the vapor-phase elimination of atomic Br from SbFBr$_2$ to give SbFBr was studied in ωB97M-V//ωB97X-D3(BJ) (remark: not checked against measurements), where its bond dissociation energy at 0 K equals 2.78 eV.

Within one-shot HSE06 on r2SCAN+rVV10 orbitals and geometries, a free-standing (10-10) film of 6 cation layers cut from wurtzite (P63mc) GaN (bare) (remark: not checked against measurements; the k-mesh can miss a band edge) is found to have an electron affinity (from the bulk band edge, mean of both faces) of 3.44 eV.

the gas-phase dissociative ionization e⁻ + AsH2(SiH3) → AsH2 + SiH3⁺ + 2 e⁻ was studied in ωB97M-V//ωB97X-D3(BJ) (remark: not checked against measurements), where its thermochemical threshold energy at 0 K equals 10.74 eV.

Within r2SCAN+rVV10, a T-phase (P42/nmc) ZrO$_2$ (101) film with 5 layers of metal ions and vacuum on both sides (Miller indices referred to a 3.6 × 3.6 × 5.2 Å cell, 6 H$_2$O adsorbed per 45 Å² surface cell on each side) (remark: this method missed its lab check) is found to have a surface energy (mean of both faces, relative to the crystal and free H2O at 0 K) of -0.86 J/m² and an energy change from the bare film (per H2O taken up, negative if favorable) of -1.100 eV.

Within r2SCAN+rVV10, a Pca2_1 HfO$_2$ (111) slab in vacuum (5 cation layers) (polar axis along c, 4 H$_2$O adsorbed on each surface and 1 H⁺ transferred from the positive to the negative surface per 45 Å² cell) (remark: not checked against measurements) is found to have a mean bond length of O bound to 3 cations (at the polarization's negative face) of 2.11 Å, a mean Bader charge of O bound to 3 cations (at the polarization's negative face) of -1.32 e, a mean bond length of O bound to 4 cations (at the polarization's negative face) of 2.17 Å, a mean Bader charge of O bound to 4 cations (at the polarization's negative face) of -1.33 e, a mean bond length of OH bound to 1 cation (at the polarization's negative face) of 2.16 Å and a mean Bader charge of OH bound to 1 cation (at the polarization's negative face) of -0.68 e.

An O atom (bonded to 2 In and 1 Zn at 1.90 to 2.13 Å) in a-InGaZnO$_4$ (cooling rate 3 K/ps) (undefected host, quenched structure no. 1) was studied in HSE06 on r2SCAN geometries (remark: such values missed their lab check; a learned potential made the glass), where its quadrupole coupling C_Q of ¹⁷O equals 6.40 MHz.

F atom transfer from adsorbed SiF$_3$I to the Si-terminated Mo$_3$Si(110) surface, leaving SiF$_2$I* was studied in RPBE//rev-vdW-DF2 (remark: DFT didn't follow the whole path; the reactant is unbound in this method, so this means little), where its activation barrier from the adsorbed reactant equals 0.96 eV.

The reaction HfCl4 → HfCl3* + Cl* at a full inhibitor layer of aniline (bound by aniline → C6H6N* + H*; 1.4 per nm²) on SiO$_2$ (amorphous, dried, strained exposed Si, 1.4 free OH/nm²) (in-plane cell area 1.45 nm², pressure of the gas 10 Pa) was studied in transition-state theory on ωB97M-V//r2SCAN+rVV10 (remark: not checked against measurements; an unconfirmed saddle; one patch of a glass that a learned potential made; the product can fall back, so it assumes a further step that takes 1 s; the slab has a lower form; with estimated vibrations), where its log10 of the net rate per site in s⁻¹, ignoring competing reactions (150 °C) equals -8.6, its log10 of the net rate per site in s⁻¹, ignoring competing reactions (250 °C) equals -7.5 and its log10 of the net rate per site in s⁻¹, ignoring competing reactions (350 °C) equals -8.3.